When Mg on Si's site next to Ti on Si's site in 4H-SiC (space group P63mc) (on the hexagonal site of Si and the quasi-cubic site of Si, net spin 3 μB at charge +1 and 2 μB at charge 0) is calculated with DD-r2SCAN (remark: the spin is unsure; the pair isn't bound at some charges; such values missed their lab check), the vertical emission energy if radiative (electron capture at charge +1) is 2.89 eV, the vertical photoionization energy (electron release from charge 0) is 3.50 eV and the vertical photoionization energy (hole release from charge +1) is 0.62 eV.
We ran DFT-r2SCAN on Mg<sub>Zr</sub> in monoclinic ZrO<sub>2</sub> (space group P2<sub>1</sub>/c) (net spin 1 μB at charge +1 and 0 μB at charge 0) (remark: the same atoms are lower as another defect; such energies were too low in their lab check) and found that its vertical emission energy if radiative (electron capture at charge +1) is 2.71 eV.
We ran HISS on a vacancy of Ga next to interstitial H in beta-Ga2O3 (space group C2/m) (on the Ga site with 4 O neighbours at a mean 1.84 Å, net spin 1 μB at charge +1 and 2 μB at charge 0, in a metastable form at charge +1) (remark: may be a broken-symmetry spin state; one charge is never the lowest (negative U); the spin is unsure; the host also self-traps holes; such values missed their lab check) and found that its vertical emission energy if radiative (hole capture at charge 0) is 0.16 eV and its vertical photoionization energy (hole release from charge +1) is 3.08 eV.
We ran DFT-HSE06 on the Bi<sub>Si</sub>–Ni<sub>i</sub> complex in diamond cubic Si (space group Fd-3m) (net spin 0 μB at charge +1 and 1 μB at charge 0) (remark: the pair isn't bound at some charges; such energies were too low in their lab check) and found that its vertical emission energy if radiative (electron capture at charge +1) is 0.07 eV, its vertical photoionization energy (electron release from charge 0) is 0.11 eV, its vertical emission energy if radiative (hole capture at charge 0) is 1.03 eV and its vertical photoionization energy (hole release from charge +1) is 1.07 eV.